Computed values

crystal  symmetry  functional  net spin moment [μB per atom]
Sc2V2C3  C2/m  r²SCAN+rVV10  0.00
LaZn3Si  I4mm  DFT (r2SCAN)  0.00
Sr2Pb2CuFeO6  Pmc21  r²SCAN+U  0.00
Ba3LaS4  P2/c  r²SCAN+rVV10  0.00
Fe3Al2Ge  P-3m1  DFT (r2SCAN)  0.00
MgP2  Pna21  r²SCAN+rVV10  0.00
Sr3Ge2B6O16  P-1  DFT (r2SCAN)  0.00
OsBe15Sn16As32  P-4  DFT (r2SCAN)  0.00